Computed values

r2SCAN gives A15 V3As (Pm-3n) (remark: without LO-TO splitting) a top optical phonon of 295 cm-1. HISS predicts that alpha-SnS (Pnma) (+3% biaxial strain in the (001) plane, other dimensions held) (remark: without LO-TO splitting) has a top optical phonon of 315 cm-1. PBEsol gives PbCdSn2Se4 (P2/m) (-1.5% uniaxial strain along [100]) (remark: without LO-TO splitting) a top optical phonon of 152 cm-1. PBEsol predicts that Rb2H2S (No. 139) (remark: without LO-TO splitting) has a top optical phonon of 4001 cm-1. r2SCAN predicts that Ba2MgF6 (I4/mmm) (+1.5% biaxial strain in the (001) plane, other dimensions held) (remark: without LO-TO splitting) has a top optical phonon of 553 cm-1. PBEsol predicts that SnGeSi2O8 (C2/m) (remark: without LO-TO splitting) has a top optical phonon of 846 cm-1. PBEsol gives Ba3SrTa2O9 (No. 164) (remark: without LO-TO splitting) a top optical phonon of 828 cm-1. HSE06 gives Cs2ZrSe3 (No. 63) (remark: without LO-TO splitting) a top optical phonon of 297 cm-1.